Crystal	System	Functional	Remark	Sr 3d5/2 ionization potential (IP, relative to vacuum, aligned to one experimental line) [eV]
bare tetragonal SrTiO3(001), SrO-ended	surface Sr atom (bonded to 8 O; 0.2 Å below the surface's top heavy atom; one of 8 alike)	PBEsol ΔSCF on r²SCAN+rVV10 geometries	its lab check passed, but had no case like this; the real surface's full reconstruction is left out; its calibration, in a metal, may not carry over	136.47